r²SCAN+rVV10 gives the antipolar Pbca phase of Hf0.5Zr0.5O2 with Gd substituted on 6.25% of the cation sites and 1.56% of the O sites vacant for charge compensation (clamped to the polar phase's (001) plane at -2% biaxial strain, in its own lowest orientation, one quasi-random Hf15Zr15Gd2O63 cell) a mean Bader net atomic charge on gadolinium of 2.19 e, a mean Bader net atomic charge on hafnium of 2.73 e, a mean Bader net atomic charge on zirconium of 2.68 e and a mean Bader net atomic charge on oxygen of -1.36 e.

RPBE//r²SCAN+rVV10 gives the reaction Cl* + H* → HCl(g) (recombinative desorption) at the two atoms of one dimer (Ge-Cl and Ge-H) on otherwise H-covered Si(001)-2×1, with its top layer of Ge (2.36 nm² cell) (remark: r2SCAN+rVV10 missed its lab check on barriers; no saddle was found) a reaction barrier of 1.54 eV.